Task: estimate the BLYP+D3(BJ) result for Bi8S9O3 (P1).
Answer: electron effective mass 0.50 m0

Task: estimate the DFT-r2SCAN result for a neutral Au vacancy (site 1 of 4) in Mg2MnAu9 (P4/mmm) (24-atom cell).
Answer: mean radial shift ⟨Δr⟩ of the defect's first neighbours (negative if inward) -0.040 angstrom and largest displacement of a host atom 0.064 angstrom

Q: What does DFT-PBEsol give for cubic Ru9 Sb8 Zn7 (Fm-3m, cubic)?
A: The density of states within about 0.4 eV of the Fermi energy is 0.623 states/eV per atom.

Task: estimate the DFT-HSE06 result for orthorhombic Ag2 Au1 Ba3 Mg6 Pt3 (Fmm2, orthorhombic).
Answer: formation energy from the elements -0.59 eV/atom

Q: What does SevenNet-l3i5 (machine-learned potential) give for a neutral O interstitial in Mg2YAg (Cmcm) (32-atom cell, from the pure elements) (remark: doubtful: it relaxed to a cell whose proportions differ from the given one's by over 8%)?
A: The ΔE_f is -4.70 eV.

Task: estimate the r²SCAN+rVV10 result for a neutral Se vacancy (next to 3 Mn) in LiZrMn2Se6 (P-3m1) (30-atom cell).
Answer: density of states within about 0.4 eV of the Fermi energy 0.282 states/eV per atom, spin polarization near the Fermi level 90.72 %, net spin magnetisation per cell 23 μ_B and maximum atom-resolved spin moment 4.041 μ_B

Q: What does DFT-HSE06 give for a neutral Te vacancy in Cu3NbSe3Te (R3m) (32-atom cell)?
A: The calculated largest spacing between adjacent energy levels near the Fermi level is 1.715 eV and the calculated HOMO-LUMO energy gap ΔE_HL is 1.715 eV.

Q: What does r²SCAN+rVV10 give for Ga-III (1 1 0) (14.0 Å thick film) (remark: doubtful)?
A: The density of states within about 0.2 eV of the Fermi energy is 0.399 states/eV per atom.